formula  symmetry  method  remark  net magnetic moment μ [μB/atom]
C5H4O3N2S2  P-1, No. 2  r2SCAN+rVV10  -  0.0
M'-fergusonite holmium tantalate  -  HSE06  4f moments left out  0.0
FeLi2MgO13Si5  P-1, No. 2  r²SCAN  the magnetic order is undecided  0.0
AlB2 (aluminum diboride)  P6/mmm, No. 191  GGA-PBEsol  -  0.0
RhSr2Zn  R3m, No. 160  r2SCAN+rVV10  -  0.0
GeIn4Se4  Pa-3, No. 205  HSE06+D3  -  0.0
B6MgNb2  P6/mmm, No. 191  r²SCAN  -  0.0
beta-K2SO4-type barium orthosilicate  -  r2SCAN+rVV10  -  0.0
MgSc2Te4  Fd-3m, No. 227  HSEsol  -  0.0
BaAl2Ti2O8  P-3  r²SCAN  -  0.0
BaBr6Sn2  P-31m, No. 162  HSE06+D3  -  0.0
Zr7O8N4  P1  r²SCAN  -  0.0